First-principles data

Crystal & Space group & Case & Functional & Remark & Result \\
\hline
L10 IrMn & P4/mmm & +0.75% uniaxial strain along [001] & vdW-DF-C09 & - & density of states within about 0.4 eV of the Fermi level 1.096 states/eV per atom; largest spin moment on one atom 2.534 μB \\
tetragonal CoNiSi$_2$Zr & I$\bar{4}$m2, #119 & uniaxial strain ε = +2% along [001] & HISS & - & calculated band gap 0.00 eV \\
CoPt8 & I4/mmm & - & GGA-PBEsol & - & magnetic moment 0.44 μB/atom \\
monoclinic Br$_5$In$_3$Na$_2$ & C2/m, #12 & - & LAK & doubtful: it includes the strain energy of another functional's geometry & formation energy -1.37 eV/atom \\
Zn2GaBiO6 & R3 & - & SevenNet-0 (machine-learned potential) & - & volume 11.6 Å³/atom \\
cubic FeInIrTi & F$\bar{4}$3m, #216 & - & r²SCAN & without LO-TO splitting & highest zone-center phonon 235 cm-1 \\
tetragonal CuRhScSi$_2$ & I$\bar{4}$m2, #119 & - & HSE & doubtful: it includes the strain energy of another functional's geometry & formation energy -0.81 eV/atom \\
rhombohedral CdO$_4$Zn$_3$ & R3m, #160 & - & mBJ & - & hole mass (harmonic mean over directions) 1.058 m_e \\
AgCu3Ga2 & P3m1 & - & r2SCAN-L & - & density of states within about 0.2 eV of the Fermi level 0.306 states/eV per atom \\
tetragonal Cd$_2$HgMgSe$_4$ & I$\bar{4}$2m, #121 & +2.4% biaxial strain in (001), no Poisson relaxation & GGA-PBEsol & - & lowest optical phonon at the zone centre (negative if imaginary) 37.72 cm⁻¹ \\
trigonal AlGeSbSe & P3m1, #156 & - & r2SCAN+D3(BJ) & - & formation energy -0.36 eV/atom \\
orthorhombic C$_2$HfTa$_2$ & Immm, #71 & - & GGA-PBEsol & without LO-TO splitting & highest zone-center phonon 661 cm-1 \\
tetragonal AlNiPt$_2$ & P4/mmm, #123 & - & MACE-MPA-0 (machine-learned potential) & without LO-TO splitting & highest zone-center phonon 253 cm-1 \\
tetragonal SiZnZr$_2$ & P4/mmm, #123 & - & optPBE-vdW & - & volume 18.4 Å³/atom \\
NiZrO3 & R-3 & +1.5% biaxial strain in the (10-10) plane, other dimensions held & DFT-LDA & - & magnetic moment 0.40 μB/atom \\
SrTiPt2Al & I-4m2 & - & rVV10 & doubtful: it includes the strain energy of another functional's geometry & formation energy -0.86 eV/atom \\